Calculated properties

Within PBE, ordered Ta0.5Nb0.5N (space group #157) is found to have a volume of 11.5 Å³ per atom. CuAlI4 (copper aluminum iodide) (space group #12) was studied in PET-OMAD-S+D3(BJ) (machine-learned potential), where its volume equals 27.5 Å³ per atom.